formula & symmetry & functional & largest local spin magnetic moment μ_spin [Bohr magnetons] \\
\hline
Ca2FeNi3O8 & Pc & r²SCAN & 4.080 \\